PBE0-D3(BJ) run on gaseous BMe2(OH) finished: B-C distance (centre to ligand) = 1.569 Å, B-O distance (centre to ligand) = 1.365 Å, intrinsic atomic orbital charge on the central B = 0.50 e, Bader charge on the central B = 2.13 e